Calculated properties

* Cu₂SnBr₆ [#148], isolated sheet, layer count 2: HISS electron affinity (EA) 5.0 eV
* BaMgS₂(010) surface [#59], thickness t = 12.5 Å: r2SCAN meta-GGA electron affinity (EA) 2.3 eV
* HfSn2S2Se4, sheet: GGA-PBEsol electron affinity (EA) 5.6 eV
* KPbF₂Br(100) surface [#63], thickness t = 11.9 Å: vdW-DF-cx electron affinity (EA) 2.1 eV
* MgZn4Se4Te [Cm], (010) surface, 6.1 Å film: r2SCAN meta-GGA electron affinity (EA) 3.4 eV
* GeAs₂Te₄ [#166], isolated sheet, layer count 2: rVV10 electron affinity (EA) 4.4 eV
* Hf₂SnSe₆ [#12], isolated sheet, 1L: mBEEF electron affinity (EA) 5.5 eV
* Cd₂ZnSe₃(110) surface [#36], thickness t = 8.2 Å: r2SCAN meta-GGA electron affinity (EA) 4.0 eV
* Sr₂PdO₃(010) surface [#71], thickness t = 8.0 Å: r2SCAN meta-GGA electron affinity (EA) 3.0 eV
* Ge₃SiC(010) surface [#8], thickness t = 7.3 Å: r2SCAN meta-GGA electron affinity (EA) 4.5 eV
* RbK₃Na₂As₂(112̄0) surface [#156], thickness t = 13.3 Å: HLE16 electron affinity (EA) 2.2 eV
* Li₆UO₆(101̄1) surface [#166], thickness t = 15.5 Å: rVV10+SOC electron affinity (EA) 2.7 eV
* KO₃Br(112̄0) surface [#160], thickness t = 11.9 Å: HSE06@PBE electron affinity (EA) 2.0 eV
* GaAl₂N₂P(112̄0) surface [#156], thickness t = 6.7 Å: r2SCAN meta-GGA electron affinity (EA) 3.8 eV
* MgHg₄SeTe₄(010) surface [#44], thickness t = 6.8 Å: GGA-PBEsol electron affinity (EA) 4.3 eV
* Na₂Nb₂Se₃S(112̄0) surface [#156], thickness t = 5.2 Å: WC electron affinity (EA) 4.1 eV